When CHCHCHCCHCHO* + O* → CHCHCHCCHCO* + OH* on Ir(111) is calculated with harmonic transition-state theory on RPBE//rev-vdW-DF2, the log10 of the forward rate constant in s⁻¹ at 200 °C, per site at unit coverages is -5.0, the log10 of the forward rate constant in s⁻¹ at 300 °C, per site at unit coverages is -1.9, the log10 of the forward rate constant in s⁻¹ at 400 °C, per site at unit coverages is 0.4 and the log10 k<sub>b</sub> (s⁻¹ per site, unit coverages) at 300 °C is -3.4.
We ran optB86b-vdW on a bilayer of WSSe (Se-W-S from the bottom) on WSe2 in AbA CbC stacking (sites lettered from the bottom, anions in capitals, strained to a common lattice) (remark: not checked against measurements; sensitive to the choice of valence shells) and found that its total energy relative to the AbA BaB configuration is 27.36 meV per unit cell and its vertical separation between the closest atomic planes of neighboring layers is 3.344 Å.